Simulation summary

hexagonal GdCd2(11-20) surface (P6/mmm), 4.9 Å film; HSE06; vacuum work function 3.98 eV
orthorhombic Au4Ag3(010) surface (Immm), 10.2 Å film; PBEsol; vacuum work function 4.77 eV
Pd2In (Pnma), (001) surface, 16.5 Å film; PBEsol; vacuum work function 4.48 eV
monoclinic Hf3VSe6Te2 (Pm), two-dimensional (2D) nanosheet, 2 layers; HSE06+D3(BJ); vacuum work function 5.95 eV
tetragonal Zr2MoGe2(100) surface (P4/mbm), 6.8 Å film; PBEsol; vacuum work function 4.02 eV
Hf4VC5 (I4/mmm), (001) surface, 11.2 Å film; rev-vdW-DF2; vacuum work function 4.30 eV
rhombohedral HfNiSi(10-11) surface (R-3m), 7.0 Å film; HSE12s; vacuum work function 4.03 eV
BaAuSn, (11-20) film, about 12 Å thick; PBEsol; vacuum work function 3.54 eV
Y4C2Te, (11-20) film, about 7 Å thick (on the ordered crystal's own axes); PBEsol; vacuum work function 2.93 eV
tetragonal Ba2TaS2Se2(100) surface (I4/mmm), 9.5 Å film; rev-vdW-DF2; vacuum work function 3.44 eV
hexagonal Pd2AsTe(11-20) surface (P-6m2), 4.0 Å film; PBEsol (remark: doubtful); vacuum work function 4.57 eV
tetragonal VIr2Zn(110) surface (P4/mmm), 9.9 Å film; r²SCAN+SOC; vacuum work function 5.04 eV